titanium arsenide Ti2As [P31m], Zr_{Ti} defect (12-fold site), 1 in 18
functional: DFT (r2SCAN)
unit cell dimension a: 6.851 Å
c-axis length: 3.600 Å
avg. dopant–NN distance (12 neighbors): 2.903 Å
per-atom volume change ΔV/V_0: 1.703 %

L12 PdCu3 [Pm-3m], Sn substituting for Pd, 1 in 8
functional: hybrid DFT (HSE06)
energy of substitution: 0.19 eV

Ge3BiGaTe6 [Cm], neutral Te vacancy (site 1 of 6), 33-atom cell
functional: rVV10
density of states within about 0.4 eV of the Fermi energy: 0.352 states/eV per atom

niobium sulfide Nb3S4 [P63/m], Sb_{Nb} defect, 1 in 12
functional: TM
remark: doubtful: it includes the strain energy of another functional's geometry
energy of substitution: 4.09 eV

InGa2Te2Se [Cm], sheet, 2 layers
functional: TASK
hole effective mass (harmonic mean over directions): 0.483 m₀

K3MoO3F3 [R3], Ta_{Mo} defect, 25% Ta
functional: hybrid DFT (HSE06)
computed widest band gap in the vicinity of the Fermi level: 3.646 eV
computed ε(lowest unoccupied) − ε(highest occupied): 1.595 eV
net spin magnetisation per cell: 1 μB
largest on-site spin moment: 0.350 μB

Rh-Mg-Ga compound Rh3Mg2Ga [P4/mmm]
functional: MS1
density of states within about 0.4 eV of the Fermi energy: 0.388 states/eV per atom

Mg5La2Y [C2/m]
functional: sX-LDA
density of states within about 0.4 eV of the Fermi energy: 0.783 states/eV per atom

fcc Ag, Gd_{Ag} defect, 1 in 27
functional: DFT (PBEsol)
net spin magnetisation per cell: 6.985 μB
largest on-site spin moment: 6.798 μB

ordered Y3In0.75Al0.25 [P4/mmm], Zn_{In} defect (site 2 of 2), 1 in 6
functional: PET-OMat-S (machine-learned potential)
energy of substitution: 0.99 eV

ordered In0.6Ga0.4N [R3m]
functional: PET-OMat-S (machine-learned potential)
E_form: -0.12 eV per atom

lithium magnesium manganese fluoride Li2MgMnF6 [R3], Pb_{Li} defect (site 1 of 2), 1 in 8
functional: DFT (r2SCAN)
unit cell dimension a: 5.280 Å
c-axis length: 13.86 Å
avg. dopant–NN distance (3 neighbors): 2.362 Å
per-atom volume change ΔV/V_0: 6.909 %